Relaxed structures from a DFT study of Zn at the coincidence interface of Cu(111) with Al-terminated wurtzite AlN(0001)

They can include metastable forms and reference structures, such as a clean host or a free molecule. Learned potentials proposed many of the starting structures, and made any amorphous part.

A periodic cell (Al36Cu90N36Zn), relaxed in r2SCAN with the first 31 atoms held:
163
Lattice="8.849 2.1896 0 -6.3207 6.5687 0 0 0 24.834" pbc="T T T"
Al -0.415 1.695 21.163
Al 2.532 2.424 21.188
Al 5.483 3.158 21.188
Al -2.521 3.887 21.188
Al 0.422 4.62 21.188
Al 3.372 5.347 21.188
Al -4.635 6.074 21.163
Al -1.684 6.802 21.188
Al 1.267 7.54 21.163
N 2.532 8.752 21.696
N -2.098 2.185 21.773
N 0.848 2.913 21.769
N 1.684 5.836 21.773
N 4.638 6.561 21.769
N -3.369 7.286 21.773
N -0.419 8.024 21.769
N 3.796 3.643 21.854
N -1.261 5.103 21.875
Cu 6.308 2.039 23.657
Cu -1.423 2.164 23.677
Cu 3.806 2.225 23.672
Cu 1.15 2.269 23.657
Cu 2.563 4.343 23.672
Cu 5.019 4.361 23.672
Cu 1.365 6.432 23.677
Cu 3.929 6.621 23.657
Cu -3.725 6.712 23.677
Cu 2.532 8.752 23.653
Cu -0.07 4.348 23.751
Cu -2.51 4.449 23.751
Cu -1.202 6.512 23.751
Cu 5.042 1.443 0.901
Cu -0.019 1.452 0.856
Cu 2.501 1.487 0.884
Cu -1.273 3.619 0.937
Cu 3.796 3.641 0.906
Cu 6.309 3.597 0.883
Cu 1.269 3.66 0.901
Cu 0.028 5.832 0.937
Cu 2.577 5.839 0.883
Cu 5.075 5.82 0.9
Cu -5.043 5.85 0.856
Cu -2.54 5.852 0.937
Cu 1.278 8.001 0.856
Cu 1.263 0.716 2.949
Cu 7.588 2.902 2.949
Cu 2.532 7.287 2.948
Cu -2.53 2.897 2.974
Cu 0.006 2.903 2.969
Cu 2.53 2.908 2.969
Cu 5.058 2.905 2.968
Cu -3.795 5.093 2.969
Cu -1.263 5.095 2.982
Cu 1.275 5.097 2.975
Cu 3.797 5.096 2.967
Cu -2.531 7.292 2.976
Cu 0.002 7.29 2.969
Cu -1.268 2.171 5.023
Cu 1.265 2.171 5.024
Cu 3.794 2.174 5.031
Cu 6.32 2.174 5.024
Cu -2.531 4.364 5.039
Cu -0.002 4.359 5.039
Cu 2.528 4.358 5.03
Cu 5.052 4.363 5.03
Cu 1.265 6.549 5.024
Cu -3.792 6.554 5.024
Cu -1.263 6.551 5.04
Cu 3.789 6.551 5.024
Cu 2.527 8.741 5.013
Cu -0.005 1.442 7.077
Cu 2.53 1.442 7.089
Cu 5.052 1.441 7.098
Cu -1.271 3.623 7.105
Cu 1.264 3.626 7.098
Cu 3.789 3.628 7.092
Cu 6.309 3.631 7.087
Cu -5.056 5.817 7.078
Cu -2.533 5.821 7.106
Cu 0.002 5.815 7.104
Cu 2.526 5.811 7.086
Cu 5.05 5.816 7.099
Cu 1.259 8.005 7.076
Cu 1.268 0.704 9.117
Cu 7.575 2.905 9.115
Cu 2.515 7.266 9.114
Cu -2.543 2.885 9.175
Cu 0.013 2.894 9.159
Cu 2.533 2.9 9.156
Cu 5.04 2.904 9.154
Cu -3.81 5.07 9.161
Zn -1.27 5.086 9.234
Cu 1.271 5.083 9.174
Cu 3.783 5.073 9.154
Cu -2.541 7.288 9.177
Cu -0.015 7.292 9.158
Cu 2.52 8.73 11.124
Cu 1.271 2.139 11.207
Cu -1.249 2.161 11.216
Cu 6.325 2.187 11.201
Cu -3.813 6.521 11.224
Cu 3.756 6.54 11.207
Cu 1.244 6.562 11.216
Cu 3.793 2.162 11.286
Cu 0.011 4.348 11.348
Cu 2.513 4.346 11.285
Cu 5.047 4.361 11.282
Cu -1.278 6.563 11.349
Cu -2.548 4.338 11.351
Al 2.966 0.742 13.598
Al 0.837 2.918 13.598
Al 3.795 3.644 13.58
Al -4.203 4.383 13.599
Al 6.724 4.376 13.598
Al -1.261 5.103 13.604
Al 1.698 5.814 13.597
Al -6.317 6.565 13.616
Al -0.417 8.011 13.598
N -0.43 1.7 14.245
N 5.477 3.149 14.249
N 3.383 5.348 14.249
N -4.624 6.087 14.245
N 1.272 7.526 14.244
N 2.527 2.435 14.251
N -2.526 3.89 14.258
N 0.423 4.615 14.257
N -1.679 6.805 14.257
Al -0.422 1.7 16.153
Al 2.532 2.429 16.152
Al 5.48 3.156 16.151
Al -2.527 3.889 16.158
Al 0.424 4.614 16.157
Al 3.376 5.346 16.151
Al -4.628 6.08 16.154
Al -1.68 6.807 16.157
Al 1.268 7.532 16.153
N 0.847 2.913 16.768
N 3.796 3.644 16.766
N 6.741 4.375 16.768
N -1.261 5.103 16.77
N 1.69 5.829 16.767
N 4.637 6.563 16.768
N -3.364 7.296 16.768
N -0.418 8.024 16.768
N 2.532 8.753 16.757
Al 0.848 2.914 18.669
Al 3.796 3.644 18.662
Al 6.744 4.376 18.669
Al -1.261 5.103 18.665
Al 1.687 5.83 18.669
Al 4.638 6.561 18.669
Al -3.364 7.293 18.669
Al -0.42 8.024 18.669
Al 2.531 8.753 18.662
N -0.419 1.701 19.26
N 2.538 2.43 19.285
N 5.476 3.161 19.285
N -2.522 3.892 19.287
N 0.419 4.617 19.287
N 3.374 5.34 19.285
N -4.628 6.076 19.26
N -1.679 6.801 19.287
N 1.265 7.534 19.26

A periodic cell (Al36Cu90N36Zn), relaxed in r2SCAN with the first 31 atoms held:
163
Lattice="8.849 2.1896 0 -6.3207 6.5687 0 0 0 24.834" pbc="T T T"
Al -0.415 1.695 21.163
Al 2.532 2.424 21.188
Al 5.483 3.158 21.188
Al -2.521 3.887 21.188
Al 0.422 4.62 21.188
Al 3.372 5.347 21.188
Al -4.635 6.074 21.163
Al -1.684 6.802 21.188
Al 1.267 7.54 21.163
N 2.532 8.752 21.696
N -2.098 2.185 21.773
N 0.848 2.913 21.769
N 1.684 5.836 21.773
N 4.638 6.561 21.769
N -3.369 7.286 21.773
N -0.419 8.024 21.769
N 3.796 3.643 21.854
N -1.261 5.103 21.875
Cu 6.308 2.039 23.657
Cu -1.423 2.164 23.677
Cu 3.806 2.225 23.672
Cu 1.15 2.269 23.657
Cu 2.563 4.343 23.672
Cu 5.019 4.361 23.672
Cu 1.365 6.432 23.677
Cu 3.929 6.621 23.657
Cu -3.725 6.712 23.677
Cu 2.532 8.752 23.653
Cu -0.07 4.348 23.751
Cu -2.51 4.449 23.751
Cu -1.202 6.512 23.751
Cu -0.023 1.45 0.856
Cu 5.037 1.441 0.901
Cu 2.496 1.485 0.883
Cu -1.277 3.618 0.936
Cu 3.791 3.639 0.905
Cu 6.304 3.595 0.882
Cu 1.265 3.659 0.901
Cu -5.048 5.848 0.857
Cu -2.545 5.849 0.937
Cu 0.022 5.83 0.938
Cu 2.572 5.837 0.884
Cu 5.07 5.818 0.9
Cu 1.274 7.999 0.857
Cu 7.579 2.898 2.948
Cu 1.253 0.711 2.951
Cu -2.54 2.892 2.972
Cu -0.005 2.898 2.967
Cu 2.52 2.903 2.968
Cu 5.048 2.9 2.967
Cu -3.806 5.088 2.969
Cu -1.274 5.09 2.984
Cu 1.264 5.092 2.976
Cu 3.786 5.09 2.967
Cu -2.542 7.287 2.974
Cu -0.008 7.285 2.969
Cu 2.522 7.282 2.951
Cu -1.282 2.167 5.025
Cu 1.249 2.165 5.02
Cu 3.78 2.166 5.028
Cu 6.308 2.168 5.021
Cu -2.548 4.353 5.038
Cu -0.019 4.352 5.041
Cu 2.511 4.351 5.03
Cu 5.037 4.355 5.029
Cu -3.806 6.544 5.026
Cu -1.279 6.543 5.04
Cu 1.246 6.541 5.029
Cu 3.773 6.542 5.026
Cu 2.513 8.734 5.014
Cu -0.025 1.435 7.076
Cu 2.506 1.435 7.078
Cu 5.039 1.434 7.088
Cu -1.292 3.62 7.114
Cu 1.24 3.619 7.098
Cu 3.767 3.621 7.089
Cu 6.292 3.624 7.083
Cu -5.076 5.805 7.08
Cu -2.547 5.799 7.107
Cu -0.024 5.801 7.114
Cu 2.504 5.8 7.088
Cu 5.03 5.804 7.101
Cu 1.24 7.996 7.077
Cu 1.231 0.692 9.118
Cu 5.021 2.905 9.15
Cu 7.548 2.893 9.112
Cu 2.493 7.252 9.117
Cu -2.563 2.886 9.172
Cu -0.02 2.89 9.157
Cu 2.501 2.896 9.155
Cu -3.828 5.049 9.168
Cu -1.287 5.063 9.221
Cu 1.235 5.071 9.174
Cu 3.754 5.062 9.156
Zn -2.557 7.264 9.19
Cu -0.031 7.269 9.157
Cu 2.484 8.714 11.126
Cu -1.281 2.148 11.206
Cu 1.235 2.126 11.207
Cu 6.295 2.17 11.197
Cu -3.853 6.501 11.247
Cu 1.214 6.543 11.216
Cu 3.725 6.527 11.215
Cu 3.762 2.154 11.305
Cu -2.569 4.329 11.334
Cu -0.022 4.333 11.322
Cu 2.485 4.335 11.288
Cu 5.022 4.351 11.278
Cu -1.3 6.54 11.349
Al 2.973 0.745 13.599
Al 0.842 2.922 13.596
Al 3.8 3.647 13.582
Al -4.198 4.385 13.597
Al 6.728 4.377 13.596
Al -1.256 5.103 13.604
Al 1.703 5.817 13.596
Al -6.311 6.567 13.617
Al -0.413 8.011 13.599
N -0.425 1.703 14.243
N 5.482 3.15 14.248
N 3.388 5.351 14.25
N -4.618 6.09 14.246
N 1.277 7.528 14.244
N 2.532 2.437 14.252
N -2.522 3.891 14.254
N 0.428 4.618 14.257
N -1.674 6.804 14.26
Al -0.419 1.701 16.152
Al 2.535 2.43 16.153
Al 5.483 3.158 16.151
Al -2.524 3.89 16.156
Al 0.428 4.615 16.157
Al 3.379 5.348 16.151
Al -4.624 6.081 16.154
Al -1.676 6.808 16.159
Al 1.271 7.533 16.153
N -2.105 2.187 16.767
N 0.85 2.914 16.768
N 3.799 3.646 16.766
N -4.208 4.375 16.768
N -1.258 5.103 16.77
N 1.693 5.83 16.767
N -6.314 6.565 16.756
N -3.36 7.298 16.769
N -0.414 8.025 16.768
Al -2.104 2.187 18.668
Al 0.85 2.915 18.669
Al 3.798 3.644 18.662
Al -1.259 5.104 18.665
Al 1.689 5.831 18.668
Al -6.316 6.564 18.662
Al 4.64 6.562 18.669
Al -3.362 7.294 18.669
Al -0.418 8.025 18.669
N -0.418 1.702 19.26
N 2.54 2.431 19.286
N 5.478 3.162 19.285
N -2.52 3.892 19.287
N 0.421 4.617 19.287
N 3.375 5.341 19.285
N -4.626 6.076 19.26
N -1.677 6.802 19.287
N 1.267 7.534 19.26

A periodic cell (Al36Cu90N36Zn), relaxed in r2SCAN with the first 31 atoms held:
163
Lattice="8.849 2.1896 0 -6.3207 6.5687 0 0 0 24.834" pbc="T T T"
Al -0.415 1.695 21.163
Al 2.532 2.424 21.188
Al 5.483 3.158 21.188
Al -2.521 3.887 21.188
Al 0.422 4.62 21.188
Al 3.372 5.347 21.188
Al -4.635 6.074 21.163
Al -1.684 6.802 21.188
Al 1.267 7.54 21.163
N 2.532 8.752 21.696
N -2.098 2.185 21.773
N 0.848 2.913 21.769
N 1.684 5.836 21.773
N 4.638 6.561 21.769
N -3.369 7.286 21.773
N -0.419 8.024 21.769
N 3.796 3.643 21.854
N -1.261 5.103 21.875
Cu 6.308 2.039 23.657
Cu -1.423 2.164 23.677
Cu 3.806 2.225 23.672
Cu 1.15 2.269 23.657
Cu 2.563 4.343 23.672
Cu 5.019 4.361 23.672
Cu 1.365 6.432 23.677
Cu 3.929 6.621 23.657
Cu -3.725 6.712 23.677
Cu 2.532 8.752 23.653
Cu -0.07 4.348 23.751
Cu -2.51 4.449 23.751
Cu -1.202 6.512 23.751
Cu -0.013 1.448 0.857
Cu 5.048 1.441 0.902
Cu 2.507 1.484 0.884
Cu -1.266 3.617 0.937
Cu 3.802 3.639 0.906
Cu 6.315 3.595 0.883
Cu 1.275 3.658 0.9
Cu -5.038 5.848 0.856
Cu -2.533 5.849 0.938
Cu 0.033 5.83 0.937
Cu 2.582 5.836 0.882
Cu 5.082 5.817 0.9
Cu 1.284 7.999 0.857
Cu 2.543 7.281 2.948
Cu 1.275 0.709 2.951
Cu -2.517 2.893 2.974
Cu 0.018 2.897 2.967
Cu 2.542 2.902 2.967
Cu 5.07 2.9 2.968
Cu 7.6 2.897 2.95
Cu -3.784 5.087 2.968
Cu -1.25 5.09 2.985
Cu 1.286 5.091 2.974
Cu 3.809 5.09 2.965
Cu -2.52 7.286 2.977
Cu 0.014 7.284 2.97
Cu -1.249 2.167 5.025
Cu 1.284 2.161 5.021
Cu 3.813 2.166 5.031
Cu 6.337 2.166 5.026
Cu 2.548 4.349 5.025
Cu -2.515 4.358 5.039
Cu 0.016 4.351 5.039
Cu 5.071 4.357 5.029
Cu -3.774 6.544 5.027
Cu -1.246 6.543 5.044
Cu 1.279 6.538 5.027
Cu 3.806 6.542 5.022
Cu 2.544 8.729 5.01
Cu 0.018 1.423 7.067
Cu 2.557 1.43 7.087
Cu 5.075 1.429 7.101
Cu -1.256 3.624 7.107
Cu 1.291 3.617 7.089
Cu 3.814 3.618 7.09
Cu 6.332 3.622 7.088
Cu -5.033 5.804 7.077
Cu -2.506 5.809 7.118
Cu 0.016 5.802 7.114
Cu 2.548 5.798 7.083
Cu 5.073 5.807 7.099
Cu 1.279 7.991 7.077
Cu 1.305 0.683 9.118
Cu 7.598 2.88 9.118
Cu 2.546 7.253 9.112
Cu -2.523 2.881 9.18
Zn 0.032 2.895 9.173
Cu 2.574 2.885 9.156
Cu 5.072 2.89 9.155
Cu -3.769 5.057 9.161
Cu -1.252 5.083 9.223
Cu 1.292 5.08 9.171
Cu 3.808 5.061 9.15
Cu -2.505 7.268 9.177
Cu 0.006 7.266 9.158
Cu 2.554 8.711 11.128
Cu -1.222 2.136 11.242
Cu 1.311 2.115 11.228
Cu 6.355 2.166 11.202
Cu -3.773 6.5 11.221
Cu 1.276 6.546 11.208
Cu 3.791 6.524 11.197
Cu 3.826 2.141 11.289
Cu -2.513 4.323 11.335
Cu 0.037 4.34 11.349
Cu 2.543 4.334 11.28
Cu 5.077 4.341 11.283
Cu -1.241 6.539 11.325
Al 2.955 0.746 13.595
Al 8.842 2.191 13.62
Al 0.824 2.921 13.598
Al 3.787 3.646 13.58
Al -4.21 4.388 13.596
Al 6.714 4.38 13.604
Al -1.269 5.107 13.603
Al 1.689 5.818 13.598
Al -0.427 8.015 13.597
N 2.516 2.439 14.25
N 3.376 5.352 14.247
N -4.634 6.091 14.245
N 1.262 7.529 14.244
N -0.441 1.704 14.251
N 5.468 3.152 14.251
N -2.534 3.896 14.257
N 0.414 4.62 14.257
N -1.689 6.809 14.255
Al 3.37 5.349 16.15
Al -0.429 1.702 16.157
Al 2.525 2.432 16.151
Al 5.473 3.159 16.153
Al -2.533 3.892 16.157
Al 0.418 4.617 16.157
Al -4.634 6.082 16.153
Al -1.686 6.81 16.156
Al 1.261 7.535 16.153
N 2.951 0.73 16.767
N 0.841 2.916 16.769
N 3.789 3.647 16.766
N 6.734 4.378 16.769
N -1.267 5.106 16.77
N 1.684 5.831 16.767
N 4.631 6.566 16.768
N -0.424 8.026 16.768
N 2.526 8.755 16.758
Al 0.845 2.916 18.67
Al 3.792 3.645 18.662
Al 6.74 4.378 18.669
Al -1.264 5.105 18.665
Al 1.684 5.832 18.668
Al 4.635 6.562 18.669
Al -3.368 7.294 18.669
Al -0.423 8.025 18.669
Al 2.528 8.754 18.663
N -0.422 1.702 19.26
N 2.535 2.431 19.286
N 5.473 3.162 19.286
N -2.525 3.893 19.287
N 0.416 4.618 19.287
N 3.37 5.341 19.286
N -4.631 6.077 19.26
N -1.682 6.803 19.287
N 1.262 7.535 19.261

A periodic cell (Al36Cu90N36Zn), relaxed in r2SCAN with the first 31 atoms held:
163
Lattice="8.849 2.1896 0 -6.3207 6.5687 0 0 0 24.834" pbc="T T T"
Al -0.415 1.695 21.163
Al 2.532 2.424 21.188
Al 5.483 3.158 21.188
Al -2.521 3.887 21.188
Al 0.422 4.62 21.188
Al 3.372 5.347 21.188
Al -4.635 6.074 21.163
Al -1.684 6.802 21.188
Al 1.267 7.54 21.163
N 2.532 8.752 21.696
N -2.098 2.185 21.773
N 0.848 2.913 21.769
N 1.684 5.836 21.773
N 4.638 6.561 21.769
N -3.369 7.286 21.773
N -0.419 8.024 21.769
N 3.796 3.643 21.854
N -1.261 5.103 21.875
Cu 6.308 2.039 23.657
Cu -1.423 2.164 23.677
Cu 3.806 2.225 23.672
Cu 1.15 2.269 23.657
Cu 2.563 4.343 23.672
Cu 5.019 4.361 23.672
Cu 1.365 6.432 23.677
Cu 3.929 6.621 23.657
Cu -3.725 6.712 23.677
Cu 2.532 8.752 23.653
Cu -0.07 4.348 23.751
Cu -2.51 4.449 23.751
Cu -1.202 6.512 23.751
Cu 5.043 1.442 0.901
Cu -0.018 1.45 0.857
Cu 2.502 1.485 0.883
Cu -1.27 3.618 0.936
Cu 3.797 3.64 0.905
Cu 6.311 3.596 0.884
Cu 1.27 3.66 0.9
Cu -5.043 5.849 0.857
Cu 0.028 5.831 0.938
Cu 2.578 5.838 0.883
Cu 5.077 5.818 0.899
Cu -2.539 5.851 0.937
Cu 1.279 8 0.858
Cu 1.266 0.712 2.951
Cu -2.526 2.895 2.973
Cu 0.009 2.901 2.969
Cu 2.533 2.905 2.966
Cu 5.061 2.902 2.967
Cu 7.592 2.9 2.951
Cu -3.793 5.088 2.967
Cu -1.261 5.093 2.983
Cu 1.277 5.095 2.975
Cu 3.799 5.091 2.966
Cu -2.53 7.288 2.976
Cu 0.004 7.288 2.97
Cu 2.534 7.284 2.951
Cu -1.261 2.171 5.027
Cu 1.27 2.166 5.021
Cu 3.799 2.169 5.027
Cu 6.324 2.171 5.026
Cu -2.526 4.359 5.04
Cu 0 4.357 5.038
Cu 2.531 4.353 5.026
Cu 5.06 4.36 5.025
Cu -3.787 6.543 5.023
Cu -1.261 6.547 5.042
Cu 1.264 6.544 5.029
Cu 3.792 6.544 5.024
Cu 2.532 8.735 5.016
Cu 0.001 1.436 7.079
Cu 2.538 1.425 7.076
Cu 5.059 1.433 7.099
Cu -1.267 3.627 7.115
Cu 1.26 3.624 7.087
Cu 3.8 3.626 7.079
Cu 6.319 3.629 7.087
Cu -5.05 5.805 7.079
Cu -2.522 5.81 7.116
Cu -0.003 5.807 7.115
Cu 2.528 5.804 7.084
Cu 5.059 5.811 7.098
Cu 1.262 7.999 7.08
Cu 1.27 0.686 9.118
Cu 7.583 2.897 9.117
Cu 2.52 7.257 9.116
Cu -2.534 2.889 9.175
Cu -0.001 2.895 9.162
Zn 2.539 2.89 9.163
Cu 5.062 2.899 9.151
Cu -3.789 5.065 9.162
Cu -1.264 5.076 9.219
Cu 1.258 5.083 9.173
Cu 3.793 5.078 9.151
Cu -2.519 7.261 9.179
Cu -0.012 7.274 9.159
Cu 2.523 8.719 11.128
Cu -1.249 2.149 11.216
Cu 1.265 2.119 11.225
Cu 6.333 2.172 11.201
Cu -3.803 6.511 11.226
Cu 3.766 6.536 11.204
Cu 1.252 6.551 11.215
Cu 3.807 2.145 11.304
Cu -2.537 4.333 11.327
Cu 0.008 4.338 11.329
Cu 2.518 4.347 11.302
Cu 5.055 4.351 11.282
Cu -1.264 6.542 11.324
Al 2.963 0.746 13.6
Al 0.837 2.922 13.601
Al 3.794 3.644 13.584
Al -4.202 4.385 13.595
Al 6.724 4.377 13.597
Al -1.262 5.105 13.6
Al 1.698 5.817 13.599
Al -6.319 6.568 13.618
Al -0.419 8.012 13.596
N -0.431 1.704 14.246
N 5.477 3.15 14.249
N 3.384 5.35 14.249
N -4.625 6.088 14.245
N 1.27 7.528 14.244
N 2.525 2.437 14.257
N -2.526 3.892 14.254
N 0.421 4.619 14.256
N -1.682 6.806 14.256
Al -0.423 1.701 16.154
Al 2.531 2.43 16.155
Al 5.479 3.157 16.151
Al -2.527 3.89 16.155
Al 0.423 4.616 16.157
Al 3.376 5.347 16.151
Al -4.628 6.08 16.154
Al -1.681 6.808 16.156
Al 1.267 7.533 16.153
N 0.846 2.915 16.77
N 3.796 3.646 16.767
N 6.74 4.377 16.767
N -1.262 5.104 16.77
N 1.689 5.83 16.767
N 4.637 6.564 16.768
N -3.364 7.297 16.769
N -0.419 8.025 16.768
N 2.531 8.754 16.757
Al -2.106 2.187 18.669
Al 0.848 2.915 18.67
Al 3.796 3.644 18.663
Al -1.261 5.104 18.665
Al 1.687 5.831 18.668
Al 4.638 6.561 18.669
Al -3.365 7.293 18.669
Al -0.42 8.025 18.669
Al 2.531 8.753 18.662
N -0.42 1.702 19.26
N 2.538 2.43 19.285
N 5.476 3.162 19.285
N -2.522 3.893 19.287
N 0.419 4.618 19.287
N 3.373 5.341 19.285
N -4.628 6.076 19.26
N -1.679 6.802 19.287
N 1.264 7.534 19.26

A periodic cell (Al36Cu90N36Zn), relaxed in r2SCAN with the first 31 atoms held:
163
Lattice="8.849 2.1896 0 -6.3207 6.5687 0 0 0 24.834" pbc="T T T"
Al -0.415 1.695 21.163
Al 2.532 2.424 21.188
Al 5.483 3.158 21.188
Al -2.521 3.887 21.188
Al 0.422 4.62 21.188
Al 3.372 5.347 21.188
Al -4.635 6.074 21.163
Al -1.684 6.802 21.188
Al 1.267 7.54 21.163
N 2.532 8.752 21.696
N -2.098 2.185 21.773
N 0.848 2.913 21.769
N 1.684 5.836 21.773
N 4.638 6.561 21.769
N -3.369 7.286 21.773
N -0.419 8.024 21.769
N 3.796 3.643 21.854
N -1.261 5.103 21.875
Cu 6.308 2.039 23.657
Cu -1.423 2.164 23.677
Cu 3.806 2.225 23.672
Cu 1.15 2.269 23.657
Cu 2.563 4.343 23.672
Cu 5.019 4.361 23.672
Cu 1.365 6.432 23.677
Cu 3.929 6.621 23.657
Cu -3.725 6.712 23.677
Cu 2.532 8.752 23.653
Cu -0.07 4.348 23.751
Cu -2.51 4.449 23.751
Cu -1.202 6.512 23.751
Cu 5.043 1.443 0.901
Cu -0.018 1.45 0.855
Cu 2.502 1.486 0.883
Cu -1.271 3.618 0.935
Cu 3.797 3.64 0.905
Cu 6.31 3.596 0.883
Cu 1.271 3.66 0.899
Cu -5.042 5.849 0.855
Cu 0.029 5.832 0.936
Cu 2.579 5.838 0.881
Cu 5.077 5.819 0.899
Cu -2.538 5.852 0.936
Cu 1.279 8 0.855
Cu 1.265 0.713 2.948
Cu 7.591 2.901 2.949
Cu 2.535 7.285 2.946
Cu -2.527 2.895 2.972
Cu 0.008 2.9 2.966
Cu 2.533 2.905 2.966
Cu 5.06 2.903 2.967
Cu -3.793 5.091 2.966
Cu -1.26 5.093 2.981
Cu 1.278 5.095 2.971
Cu 3.8 5.093 2.966
Cu -2.53 7.29 2.975
Cu 0.005 7.289 2.967
Cu -1.263 2.17 5.022
Cu 1.27 2.166 5.019
Cu 3.798 2.171 5.029
Cu 6.323 2.171 5.024
Cu -2.528 4.362 5.035
Cu 0.002 4.356 5.032
Cu 2.532 4.354 5.024
Cu 5.057 4.361 5.029
Cu -1.26 6.55 5.037
Cu 1.266 6.545 5.021
Cu 3.794 6.548 5.021
Cu -3.788 6.55 5.023
Cu 2.531 8.735 5.01
Cu -0.001 1.432 7.069
Cu 2.536 1.438 7.087
Cu 5.056 1.436 7.098
Cu -1.268 3.626 7.099
Cu 1.268 3.62 7.086
Cu 3.794 3.625 7.089
Cu 6.314 3.629 7.086
Cu -5.05 5.812 7.077
Cu -2.527 5.818 7.105
Cu 0 5.809 7.098
Cu 2.532 5.806 7.076
Cu 5.058 5.815 7.097
Cu 1.261 7.997 7.074
Cu 1.274 0.702 9.117
Cu 0.008 2.885 9.132
Cu 7.579 2.892 9.111
Cu 1.272 5.077 9.143
Cu 3.79 5.07 9.148
Cu 2.526 7.259 9.109
Cu -2.533 2.892 9.171
Cu 2.539 2.892 9.151
Cu 5.048 2.899 9.152
Cu -3.791 5.07 9.16
Cu -1.274 5.084 9.179
Cu -2.528 7.273 9.176
Cu -0.014 7.27 9.153
Cu 2.528 8.721 11.122
Cu -1.256 2.134 11.208
Cu 1.274 2.129 11.216
Cu 6.329 2.165 11.196
Cu -3.804 6.517 11.222
Cu 3.77 6.538 11.201
Cu 1.262 6.556 11.207
Cu 3.797 2.153 11.285
Cu -2.543 4.336 11.333
Zn 0.008 4.342 11.266
Cu 2.533 4.346 11.279
Cu 5.057 4.352 11.28
Cu -1.275 6.548 11.33
Al 2.963 0.743 13.593
Al 0.842 2.904 13.62
Al 3.793 3.643 13.576
Al -4.204 4.382 13.593
Al 6.721 4.375 13.593
Al -1.278 5.112 13.629
Al 1.702 5.818 13.597
Al -0.419 8.009 13.593
Al 2.529 8.752 13.613
N -0.435 1.697 14.248
N 5.476 3.148 14.246
N 0.417 4.613 14.243
N -4.626 6.086 14.244
N 1.269 7.525 14.245
N 2.531 2.433 14.259
N -2.531 3.887 14.261
N 3.383 5.347 14.25
N -1.685 6.811 14.265
Al 5.478 3.156 16.149
Al -0.426 1.697 16.156
Al 2.533 2.427 16.158
Al -2.531 3.886 16.161
Al 0.423 4.614 16.152
Al 3.375 5.345 16.151
Al -4.63 6.079 16.153
Al -1.683 6.81 16.163
Al 1.266 7.532 16.153
N 0.845 2.913 16.765
N 3.796 3.644 16.768
N 6.738 4.374 16.769
N -1.262 5.102 16.767
N 1.688 5.827 16.764
N 4.635 6.563 16.769
N -3.367 7.295 16.772
N -0.419 8.025 16.769
N 2.53 8.751 16.757
Al 0.847 2.914 18.669
Al 3.796 3.644 18.663
Al 6.742 4.375 18.669
Al -1.261 5.103 18.664
Al 1.686 5.83 18.667
Al 4.637 6.561 18.67
Al -3.366 7.292 18.671
Al -0.42 8.025 18.67
Al 2.531 8.752 18.663
N -0.42 1.701 19.259
N 2.537 2.43 19.285
N 5.475 3.161 19.286
N -2.523 3.892 19.286
N 0.418 4.616 19.286
N 3.372 5.34 19.285
N -4.629 6.075 19.261
N -1.68 6.801 19.286
N 1.264 7.532 19.259
